| crystal | case | theory | remark | result |
|---|---|---|---|---|
| dried amorphous SiO2, with strained, exposed Si and 1.4 free OH per nm² | GeH4 adsorbed, 1.45 nm² cell, gas at 10 Pa | transition-state theory on r2SCAN+rVV10 | not checked against measurements; one patch of a glass that a learned potential made; the slab has a lower form | log₁₀ of the equilibrium fractional surface coverage of the undissociated molecule at 250 °C, reactions excluded -7.7 |
| bare ruthenium(0001) | AlCl3 adsorbed on a full inhibitor layer of butanethiol (bound by BuSH → C4H9S* + ½ H2; 5.7 per nm²), less one molecule per cell,, A = 1.57 nm², P = 10 Pa | transition-state theory on r2SCAN+rVV10 | not checked against measurements; with estimated vibrations | log₁₀ of the equilibrium fractional surface coverage of the undissociated molecule at 250 °C, reactions excluded 0.0 |
| amorphous Al2O3 with 7.2 OH per nm² | Mo(CO)6 adsorbed on a full inhibitor layer of CF3COOH (bound by CF3COOH + OH* → C2O2F3* + H2O; 3.6 per nm²), 1.11 nm² cell, gas at 10 Pa | transition-state theory on r2SCAN+rVV10 | not checked against measurements; one patch of a glass that a learned potential made; the slab has a lower form; with estimated vibrations | log₁₀ of the equilibrium fractional surface coverage of the undissociated molecule at 250 °C, reactions excluded -7.3 |
| bare tungsten(110) | tricarbonyl(trimethylenemethane)ruthenium adsorbed on a full inhibitor layer of aniline (bound by aniline → C6H6N* + ½ H2; 2.0 per nm²), A = 1.48 nm², P = 10 Pa | transition-state theory on rev-vdW-DF2//r2SCAN+rVV10 | not checked against measurements; the adsorbed molecule has taken so much charge that it has all but reacted; with estimated vibrations | log₁₀ of the equilibrium fractional surface coverage of the undissociated molecule at 250 °C, reactions excluded 0.0 |
| amorphous HfO2 with 6.7 OH per nm² | MoCl5 adsorbed on a full inhibitor layer of (dimethylamino)trimethylsilane (bound by SiMe3(NMe2) + H* → SiC3H9* + C2H7N; 2.5 per nm²), less one molecule per cell,, 1.19 nm² cell, gas at 10 Pa | transition-state theory on HSE06-D3(BJ)//r2SCAN+rVV10 | not checked against measurements; one patch of a glass that a learned potential made; with estimated vibrations | log₁₀ of the equilibrium fractional surface coverage of the undissociated molecule at 400 °C, reactions excluded 0.0 |
| OH-functionalized 4H-SiC(0001) with one group on each top-layer Si atom | bis(ethylcyclopentadienyl)ruthenium adsorbed, A = 0.98 nm², P = 10 Pa | transition-state theory on optB88-vdW//r2SCAN+rVV10 | not checked against measurements; on the hexagonally stacked one of this polytype's two terraces | log₁₀ of the equilibrium fractional surface coverage of the undissociated molecule at 250 °C, reactions excluded -4.6 |
| amorphous Si3N4 with 4.3 NH2 and 4.3 NH per nm² | tricarbonyl(trimethylenemethane)ruthenium adsorbed on a full inhibitor layer of acetic acid (bound by AcOH + NH2* → C2H3O2* + NH3; 4.3 per nm²), less one molecule per cell,, 1.16 nm² cell, gas at 10 Pa | transition-state theory on rev-vdW-DF2//r2SCAN+rVV10 | not checked against measurements; one patch of a glass that a learned potential made; the slab has a lower form; with estimated vibrations | log₁₀ of the equilibrium fractional surface coverage of the undissociated molecule at 250 °C, reactions excluded -9.3 |
| clean TiN(100) surface | WCl5 adsorbed on a full inhibitor layer of butanethiol (bound by BuSH → C4H9S* + ½ H2; 5.6 per nm²), A = 1.78 nm², P = 10 Pa | transition-state theory on optB88-vdW//r2SCAN+rVV10 | not checked against measurements; the reference layer relaxed to a lower form; with estimated vibrations | log₁₀ of the equilibrium fractional surface coverage of the undissociated molecule at 400 °C, reactions excluded -8.5 |
| disordered RuO2 layer on Ru(0001), with 3.8 OH per nm² (a model of ruthenium's native oxide) | TiCl4 adsorbed, 1.57 nm² cell, gas at 10 Pa | transition-state theory on rev-vdW-DF2//r2SCAN+rVV10 | not checked against measurements; a structure isn't fully relaxed; its electronic state is in doubt; one patch of a glass that a learned potential made; the reference surface relaxed to a lower form | log₁₀ of the equilibrium fractional surface coverage of the undissociated molecule at 250 °C, reactions excluded 0.0 |
| amorphous InGaZnO4 with 6.9×10¹⁴ OH/cm² | MoO2Cl2 adsorbed on a full inhibitor layer of butanethiol (bound by BuSH + OH* → C4H9S* + H2O; 5.2 per nm²), less one molecule per cell,, A = 1.16 nm², P = 10 Pa | transition-state theory on optB88-vdW//r2SCAN+rVV10 | not checked against measurements; one patch of a glass that a learned potential made; the slab has a lower form; with estimated vibrations | log₁₀ of the equilibrium fractional surface coverage of the undissociated molecule at 400 °C, reactions excluded -9.0 |
| hydroxylated ZrO2(-111) in the monoclinic phase, with 4.5 bridging OH/nm² | tetrakis(dimethylamido)hafnium adsorbed on a full inhibitor layer of acetic acid (bound by AcOH + OH* → C2H3O2* + H2O; 4.5 per nm²), less one molecule per cell,, A = 1.33 nm², P = 10 Pa | transition-state theory on HSE06-D3(BJ)//r2SCAN+rVV10 | not checked against measurements; with estimated vibrations | log₁₀ of the equilibrium fractional surface coverage of the undissociated molecule at 250 °C, reactions excluded -11.5 |
| amorphous Ta2O5 with 4.7 OH per nm² | tetrakis(dimethylamido)hafnium adsorbed on a full inhibitor layer of ethanol (bound by EtOH + OH* → C2H5O* + H2O; 4.7 per nm²), 1.27 nm² cell, gas at 10 Pa | transition-state theory on rev-vdW-DF2//r2SCAN+rVV10 | not checked against measurements; one patch of a glass that a learned potential made; the slab has a lower form; with estimated vibrations | log₁₀ of the equilibrium fractional surface coverage of the undissociated molecule at 250 °C, reactions excluded -12.8 |